Calculated properties

PBE run on GeSi3 in R-3m, neutral Ge vacancy, 32-atom cell, Ge-rich finished: defect formation energy = 3.18 eV